Calculated properties

CCSD(T)//ωB97X-D3(BJ) gives gaseous CoH(chd) (name: (1,3-cyclohexadiene)hydridocobalt) (remark: not checked against measurements; a ground state's spin is unsure) a vertical photodetachment energy of the anion of 1.18 eV. transition-state theory on r2SCAN+rVV10 gives an adsorbed Ru monomer at a type-B step (triangular microfacet) on Re(0001) (remark: this method missed its lab check on barriers; the prefactor is assumed, and may be tenfold off) a step-edge exchange rate per path for adatom descent at 25 °C of 8.8 s⁻¹, a step-edge exchange rate per path for adatom descent at 100 °C of 1900 s⁻¹, a step-edge exchange rate per path for adatom descent at 250 °C of 910000 s⁻¹ and a step-edge exchange rate per path for adatom descent at 400 °C of 2.8e+07 s⁻¹. HSE06 gives a near-interface oxygen interstitial in SiO₂/4H-SiC(112̄0) (on the amorphous SiO₂ side of interface 1 at 1.7 Å, 1 O + 1 Si neighbours in the 0 state and 2 Si in the -2 state) (remark: one site in one model; its rebonding leaves an atom further out short of a bond; its depth differs with its charge; this method missed its lab check) an ε(0/-1) − E_VBM, 4H-SiC of 0.67 eV, an ε(0/-1) relative to the conduction band minimum of 4H-SiC, measured downward of 2.47 eV, a trap energy ET − EV for the 0/-1 transition, with respect to the a-SiO₂ valence band of 3.04 eV, a depth of the (0/-1) defect level below the conduction band edge of amorphous SiO₂ of 4.43 eV, an ε(-1/-2) − E_VBM, 4H-SiC of 1.83 eV and an ε(-1/-2) relative to the conduction band minimum of 4H-SiC, measured downward of 1.30 eV. ωB97X-D3(BJ) gives WOCl₄ + CH₃CH₂OH → WO(CH₃CH₂O)Cl₃ + HCl (gas-phase protonolysis) a r_W–O (new bond in product 1) of 1.83 angstrom, a W–O Mayer bond order in the first product (new bond) of 1.21, a Hirshfeld partial charge on the W atom of the first product of 0.72 e, a d(H–Cl) of the new bond in the second product of 1.28 angstrom and a Mayer bond order (MBO) of the newly formed H–Cl bond in the second product of 0.99. HSE06 gives a complex of Ge incorporated on the Si sublattice and Hf incorporated on the Si sublattice in beta-Si₃N₄ (total magnetic moment 1 μB for q = -1 and 0 μB for q = -2, metastable configuration at q = -1) (remark: it has rearranged away from the named sites; one charge is never the lowest (negative U)) a (−1/−2) level relative to the valence band maximum of 2.92 eV and a (−1/−2) level's depth below the conduction band minimum of 2.84 eV. HSE06-D3(BJ)//r2SCAN+rVV10 predicts that the reaction O-H* + (O)2Zr(NMe2)2* → (O)3Zr(NMe2)* + HNMe2 (later ligand exchange; following O-H* + Zr(NMe2)4 → O-Zr(NMe2)3* + HNMe2 and then O-H* + O-Zr(NMe2)3* → (O)2Zr(NMe2)2* + HNMe2; the grafted Zr is bonded to three O of the surface) on hydroxylated monoclinic HfO₂(001), with 7.6 bridging OH per nm² (slab area 1.06 nm² per cell) (remark: may be largely strain) has a calculated post-reaction bandgap of the thin slab with surface states included and any volatile product desorbed of 3.92 eV, a highest occupied level of the slab relative to the vacuum level after the reaction and removal of any gaseous product of -5.84 eV and a vacuum-aligned lowest empty level of the slab after reaction and purge of any gaseous product of -1.91 eV. r2SCAN+rVV10 on rescaled rev-vdW-DF2 geometries gives Hf substituted for one Ta atom 0.9 Å beneath the N-terminated (101̄1) surface of ε-TaN (remark: the same calculation in rev-vdW-DF2 missed its lab check on pure metals) a substitutional formation energy E_form (Hf supplied by solid hafnium, Ta removed to solid tantalum) of -1.02 eV and an E_seg (vs. equivalent site 3.3 Å deep, negative when this site is preferred) of -0.32 eV. r2SCAN+rVV10 predicts that the ligand transfer F* + Ga(NMe2)3 → NMe2* + GaF(NMe2)2, which hands NMe2 to a top Zr atom (originally bonded to 6 F) on β-ZrF₄(100) surface (1.54 nm^2 surface supercell) (remark: this method missed its lab check on barriers; a lower path may exist; a more strongly bound state lies off this path) has an overall energy barrier, desorption included (largest energy rise from any state to any later state) of 1.85 eV. r²SCAN gives an In atom (bonded to 6 O at 2.08 to 2.28 Å) in amorphous mixed oxide of indium, gallium and zinc in the atomic proportions 2:3:1 (melt-quench model no. 3, without defects) (remark: such values missed their lab check, which had only other elements; a learned potential made the glass) a ¹¹⁵In quadrupolar coupling constant C_Q of 232 MHz and an asymmetry parameter of the nuclear quadrupole interaction of 0.89. r2SCAN with HSE06 band edges + a polaron self-interaction correction predicts that Ba incorporated on the In sublattice in ordered In₀.₂₅Al₀.₇₅As (P4̄3m) (ordered alloy, under the most favorable growth conditions for the defect, Δμ_Ba = -2.64 eV and Δμ_In = -0.63 eV relative to the elemental phases) (remark: not checked against measurements) has an E_form at the VBM (q = 0) of 3.38 eV. ωB97X-D3(BJ) gives the reactant complex of the gas-phase abstraction Ni(EtCp)2 + F → Ni(cyclo[C(CHCH3)CHCHCHCH])(EtCp) + HF (in the doublet electronic state) a r(C–H) of the scissile bond of 1.10 angstrom, a MBO(C–H) for the bond broken during the reaction of 0.92, a F–H distance (bond formed in the reaction) of 2.90 angstrom and a Mayer bond order of the new F–H bond made by the reaction of 0.00. PBE0-D3(BJ)/SMD//B3LYP-D4 gives Si–H bond scission by OH⁻(aq) in the SiGe model cluster SiH(GeH₃)(OH)–H (microsolvated by 3 extra waters, 1 mol/L etchant, associative route) (remark: this method missed its lab check) a complexation free energy at 25 °C (reactant complex minus separated reactants) of -15.6 kJ/mol, a Gibbs free energy of the first transition state (Si-O bond formation) relative to the separated reactants at 25 °C of 44.2 kJ/mol, a ΔG(INT1, adduct) at 25 °C relative to separated reactants of 7.4 kJ/mol, a ΔG(isolated reactants → transition state 2) for cleavage of the Si–H bond at 25 °C of 38.1 kJ/mol, a ΔG(IM2) relative to isolated reactants (bond cleaved, new group on central atom, T = 25 °C) of 10.7 kJ/mol and a TS3 free energy referenced to the free reactants (H transfer, 25 °C) of 14.8 kJ/mol. rev-vdW-DF2 gives SiH3 adsorbed on Co/Si-terminated CoSi(100) precovered with 1.9 (Cp) per nm² (1.56 nm² cell) (remark: this method missed its lab check on clean surfaces) a formation energy relative to SiH₄(g) and H₂(g) of -1.29 eV. LDA predicts that wurtzite AlN with Sr on 4.17% of the cation sites and Ti on 4.17% of the cation sites (stress-free, one quasi-random Al44Sr2Ti2N48 cell, uniform polarization reversal through the layered hexagonal structure) (remark: the same calculation in r2SCAN+rVV10 missed its lab check; real films switch at far lower fields) has an intrinsic switching field from the maximum slope of the energy path, forward of 26.0 MV/cm and an intrinsic coercive field from the maximum slope of the switching path, backward of 26.4 MV/cm. rev-vdW-DF2//r2SCAN+rVV10 predicts that the reaction I* + H* → HI(g) (recombinative desorption) at facing atoms of two dimer rows (Ge-I and Sn-H) on otherwise H-saturated Ge(001)(2×1) (periodic surface cell, 2.56 nm²) (remark: not checked against measurements; its electronic state is in doubt) has a ΔE_rxn (separated products) of 2.18 eV, a pre-desorption reaction energy (to adsorbed products) of 1.88 eV and an energy required to desorb the gaseous product of 0.30 eV. r²SCAN predicts that a complex of Zr incorporated on the Si sublattice and Zr incorporated on the Si sublattice in α-quartz SiO₂ (P3₂21) (total magnetic moment 0 μB for q = 0 and 1 μB for q = -1, metastable configuration at q = -1) (remark: the same atoms are lower as another defect; the pair isn't bound at some charges; from an extrapolated curve; such values missed their lab check) has a ΔE_rel at q = -1, initial geometry q = 0 of 0.98 eV. LAK on r2SCAN geometries gives an O atom (bonded to 1 Ga and 3 Zn; to 1 Ga and 2 Zn without the defect; 3.88 Å from the defect) at an O vacancy holding two H (charge +2; as one H on metal and a hydroxyl; the missing O was bonded to 1 Ga and 3 Zn; nearest metals Ga at 1.7 Å, Zn at 2.3 Å, Zn at 2.8 Å, Zn at 3.0 Å and Zn at 3.4 Å) in amorphous Ga-Zn oxide (Ga:Zn = 1:2) (remark: such values missed their lab check; a learned potential made the glass; the sign means little, as η is near 1) a nuclear quadrupole coupling constant C_Q of ¹⁷O of -2.37 MHz. RPBE predicts that Sc migration along the Σ5 (310)[001] symmetric tilt grain boundary in fcc Rh (remark: the same calculation in r2SCAN missed its lab check; may depend on the cell's width) has an Em(Sc_i) along [001], interstitial or interstitialcy of 1.13 eV and an Em(Sc_i) along [13̄0], interstitial or interstitialcy of 1.40 eV. ωB97M-V/C-PCM//B3LYP-D4 predicts that aqueous-phase oxidation of the Ge-H bond in the Ge(GeH₃)₃-H cluster model of Ge by the ClO⁻ anion (single-step oxidation in 1 M etchant, 3 extra water molecules treated explicitly) (remark: this method missed its lab check; B3LYP-D4 and ωB97M-V disagree, so the saddle may be misplaced; only the oxidant's O transfer was searched, and its Cl transfer may be much faster; ωB97M-V's barriers for Ge and SiGe are far above those from measured etch rates) has an overall free-energy barrier ΔG‡ (25 °C, largest climb from the reactants or any earlier minimum) of 115.6 kJ/mol and a log10(k_Eyring/s⁻¹) per bond at 25 °C with 1 mol/L etchant of -7.5. rev-vdW-DF2 gives Al(C₂H₅)₃ on Al/Co-terminated CoAl(110) with 2.2 preadsorbed CH₂CHCH₂ per nm² (cell cross-section 0.91 nm^2) (remark: this method missed its lab check on clean surfaces; an adsorbed state may be short-lived) a chemisorption or physisorption energy (negative if bound) of -1.10 eV and a shift in adsorption energy vs. the clean surface (positive if weaker) of 0.59 eV. HSE06 on r2SCAN geometries predicts that an In atom (bonded to 6 O; 2.95 Å from the defect) at an O vacancy holding one H (charge +1; as H on metal; the missing O was bonded to 4 In; nearest metals In at 1.9 Å, In at 2.1 Å, In at 2.4 Å, In at 2.6 Å and In at 3.3 Å) in a-InZnO (In:Zn = 2:1) (remark: such values missed their lab check, which had only other elements; a learned potential made the glass) has a ¹¹⁵In quadrupolar coupling constant C_Q of 220 MHz. TASK on r2SCAN geometries predicts that ZnTe (F-43m) with Na on 1.56% of the Zn sites (2.8×10²⁰ cm⁻³) (periodic array of neutral dopants, at the undoped r2SCAN+rVV10 lattice, no spin-orbit coupling) (remark: not checked against measurements) has an rms hole–impurity matrix element times supercell volume at momentum transfer 0.45 Å⁻¹, 0.14 eV from the band edge of 23 eV Å³. HSE06 on r2SCAN geometries predicts that Nb_Si at the perfect screw dislocation in Si (Fd3̄m) (Burgers vector 1/2⟨110⟩, line along ⟨110⟩, core structure: glide set, reconstructed with a double period, one defect per 15.4 Å of line) (remark: not checked against measurements) has an equilibrium charge state q at the dislocation core for EF = E_VBM + Eg/2 of 0.00 e, an equilibrium charge state q in the bulk for EF = E_VBM + Eg/2 of 0.00 e, a (+1/0) transition level above the bulk valence band maximum for the defect in bulk material of 0.40 eV and a (0/-1) transition level above the bulk valence band maximum for the defect in bulk material of 0.66 eV. PBE0-D3(BJ)//ωB97X-D3(BJ) gives the reactant complex of the gas-phase ligand exchange Zr(N(CH3)2)4 + Al(CH3)3 → Zr(N(CH3)2)3(CH3) + Al(N(CH3)2)(CH3)2 (singlet) (remark: not checked against measurements) a H_rel (298 K, separated reactants as zero) of -120.2 kJ/mol. DD-r2SCAN predicts that a complex of Zn incorporated on the Al sublattice and a N-site vacancy in 2H-AlN (total magnetization (μB): 1 for q = +1, 0 for q = 0) (remark: such values missed their lab check) has a spectral width of the emission at T = 0 K (e⁻ capture, initial q = +1) of 0.54 eV and a full width at half maximum of the emission band at 0 K for hole capture at charge 0 of 0.52 eV. LAK on r2SCAN geometries gives P6_3mc ZnO with a substitutional Br_O concentration of 5.9×10²⁰ cm⁻³ (1.39% of O sites) (periodic charge-neutral doping, pristine r2SCAN lattice constants, SOC not included) (remark: not checked against measurements) a number of delocalised electrons contributed per dopant of 1. r2SCAN-D4//ωB97X-D3(BJ) gives the gas-phase dissociative ionization e⁻ + Co(OAc)3 → Co(OAc)2⁺ + OAc + 2 e⁻ (remark: not checked against measurements) a reaction threshold energy from thermochemistry at 0 K of 10.62 eV. BEEF-vdW on rev-vdW-DF2 geometries predicts that an ordered monolayer of the alkyne C10H18 (R-C≡CH → RCC* + ½ H2, R = octyl) on clean Pt(111) (remark: not checked against measurements; a small difference, which magnifies errors) has a reaction energy ΔEr per molecule inserted into the monolayer (from 3.75 to 4.28 molecules/nm², negative if downhill) of -0.4 eV and a reaction energy ΔEr per molecule inserted into the monolayer (from 4.28 to 5.00 molecules/nm², negative if downhill) of -0.4 eV. RPBE//r2SCAN+rVV10 predicts that the etch step *NH + HBr(g) → Br (held as an anion, near the surface but with no covalent bond to it) + *NH-H (HBr splitting its H-Br bond) on GaN(10-10), with one NH2 on each top Ga and one H on each top N (0.99 nm² cell) (remark: not checked against measurements; a barrierless path may exist; a higher saddle may lie on the way; a lower path may exist; the saddle covers only a later part of the step; the saddle may be that of another motion) has a TS energy relative to isolated reactants of 1.26 eV and an overall activation energy (maximum energy increase from any state to any subsequent state) of 2.19 eV. HSE06 predicts that a complex of F incorporated on the O sublattice and Li incorporated on the Be sublattice in α-BeO (energetically preferred configuration in each charge state) (remark: not checked against measurements) has a thermodynamic transition level ε(+1/0) relative to the valence band maximum at a hydrostatic volumetric strain of -1.5% of 0.186 eV, a thermodynamic transition level ε(+1/0) relative to the valence band maximum at a hydrostatic volumetric strain of +1.5% of 0.245 eV, a thermodynamic transition level ε(+1/0) relative to the valence band maximum under -2% biaxial strain in the (001) plane of 0.061 eV, a thermodynamic transition level ε(+1/0) relative to the valence band maximum under +2% biaxial strain in the (001) plane of 0.266 eV, a thermodynamic transition level (+1/0) relative to the valence band maximum, uniaxial stress along [100] giving -1% strain, energetically preferred orientation of 0.191 eV and a thermodynamic transition level (+1/0) relative to the valence band maximum, uniaxial stress along [100] giving +1% strain, energetically preferred orientation of 0.223 eV. r²SCAN predicts that a complex of Al incorporated on the Mg sublattice and B incorporated on the Mg sublattice in MgO (Fm3̄m) (charge +1, Cs symmetry, local vibrational mode: the 3rd highest of 3) (remark: its lab check passed, but had no case like this) has a harmonic vibrational wavenumber of 763 cm-1, a harmonic LVM frequency for ¹⁰B instead of ¹¹B at the defect B site of 785 cm-1 and a harmonic vibrational frequency with ¹⁸O substituted for ¹⁶O at an O site 1.55 Å from the defect B atom of 759 cm-1. LAK on r2SCAN geometries gives heavily doped AlP (F-43m) with 3.12% substitution of P by C ([C] = 7.6×10²⁰ cm⁻³) (periodic charge-neutral doping, pristine r2SCAN lattice constants, SOC not included) (remark: the same calculation in HSE06 missed its lab check) a calculated doping-induced change in the separation of the host-like conduction and valence band edges of -0.013 eV.